Computed values

crystal & space group & system & functional & computed band gap [eV] \\
\hline
LaPtI & #164 & sheet, 1 layer & HSE06+D3 & 1.5 \\